Computed values

hybrid DFT (HSE06) predicts that Ir on Zr's site in monoclinic ZrO2 [P21/c] (charge -2, spin 1/2, about C1 symmetry, nucleus: Zr with 7 O at 2.03 to 2.29 Å, 3.81 Å from the atom with the most spin) (remark: hardly checked against measurements for such a metal; this charge is never the stable one; the isotropic part is numerically unsure by about 3 MHz; the isotropic part lacks core polarization) has a zirconium-91 principal hyperfine coupling (smallest in magnitude) of 3.11 MHz, a ⁹¹Zr principal hyperfine coupling constant of intermediate magnitude of 4.33 MHz and a largest-magnitude principal value of the ⁹¹Zr hyperfine tensor of 4.65 MHz.
hybrid DFT (HSE06) predicts that a substitutional Zr dopant (Zr_C) in cubic C [No. 227] (charge +1, spin 1/2, about Cs symmetry, nucleus: Zr with 12 C at 1.90 to 2.65 Å, part of the defect, 1.9 Å from the atom with the most spin) (remark: the isotropic part is numerically unsure by about 3 MHz; the isotropic part lacks core polarization) has a zirconium-91 principal hyperfine coupling (smallest in magnitude) of -34.7 MHz, a ⁹¹Zr principal hyperfine coupling constant of intermediate magnitude of 46.6 MHz and a largest-magnitude principal value of the ⁹¹Zr hyperfine tensor of 72.4 MHz.
hybrid DFT (HSE06) predicts that an Ag atom occupying a Hf lattice site (Ag_Hf) in HfZrO₄ [No. 7] (polar orthorhombic phase, Hf and Zr in alternate (001) planes, charge 0, spin 1/2, about C1 symmetry, nucleus: Zr with 7 O at 2.09 to 2.26 Å, 2.09 Å from the atom with the most spin) (remark: hardly checked against measurements for such a metal; the isotropic part is numerically unsure by about 3 MHz; the isotropic part lacks core polarization) has a zirconium-91 principal hyperfine coupling (smallest in magnitude) of 7.25 MHz, a ⁹¹Zr principal hyperfine coupling constant of intermediate magnitude of 9.17 MHz and a largest-magnitude principal value of the ⁹¹Zr hyperfine tensor of 10.2 MHz.